First-principles data

crystal & case & theory & remark & result \\
\hline
bare W(110) & reaction C6H5S* + H2O → PhSH + OH* at a full inhibitor layer of benzenethiol (bound by PhSH → C6H5S* + ½ H2; 2.0 per nm²), 1.48 nm² cell, gas at 10 Pa & transition-state theory on rev-vdW-DF2//r²SCAN+rVV10 & r2SCAN+rVV10 missed its lab check on layers' densities and losses; the loss may only thin the layer & log10 of the net rate per site in s⁻¹ at 150 °C, ignoring competing reactions -31.6; log10 of the net rate per site in s⁻¹ at 250 °C, ignoring competing reactions -24.0; log10 of the net rate per site in s⁻¹ at 350 °C, ignoring competing reactions -18.9; log10 of the net rate per site in s⁻¹ at 450 °C, ignoring competing reactions -15.2 \\
clean TiN(100) & (1,3-cyclohexadiene)(p-cymene)ruthenium adsorbed on a full inhibitor layer of acetylacetone (enol) (bound by Hacac → C5H7O2* + ½ H2; 3.4 per nm²), 10 Pa gas pressure, 1.78 nm² cell & transition-state theory on optB88-vdW//r²SCAN+rVV10 & not checked against measurements; its electronic state is in doubt; with estimated vibrations & log10 θ$_{eq}$ of the intact molecule at 250 °C, neglecting reactions -6.7 \\
methylated amorphous SiO2 (a model of SiOCH), with 2.8 Si-CH3 and 1.4 OH per nm², carrying the product of O-H* + Ru(EtCp)(NC4H4) → O-Ru(EtCp)* + pyrrole & reaction Ru(EtCp)* + H2 → RuH* + EtCpH, 1.45 nm² cell, gas at 10 Pa & transition-state theory on rev-vdW-DF2//r²SCAN+rVV10 & not checked against measurements; from a constrained structure, not a true saddle; one patch of a glass that a learned potential made; the adsorbed and transition states count from slightly different forms of the surface; the reference surface relaxed to a lower form; the slab may have a lower form; with estimated vibrations & log10 of the net rate per site in s⁻¹ at 150 °C, ignoring competing reactions -32.8; log10 of the net rate per site in s⁻¹ at 250 °C, ignoring competing reactions -24.9; log10 of the net rate per site in s⁻¹ at 350 °C, ignoring competing reactions -19.6; log10 of the net rate per site in s⁻¹ at 450 °C, ignoring competing reactions -15.8 \\
amorphous HfO2 with 6.7 OH per nm² & reaction O-H* + HfCl4 → O-HfCl3* + HCl at a full inhibitor layer of benzoic acid (bound by PhCOOH + OH* → C7H5O2* + H2O; 5.0 per nm²), 1.19 nm² cell, gas at 10 Pa & transition-state theory on ωB97M-V//r²SCAN+rVV10 & not checked against measurements; from a constrained structure, not a true saddle; one patch of a glass that a learned potential made; with estimated vibrations & log10 of the rate constant from the adsorbed state in s⁻¹ at 250 °C -23.3 \\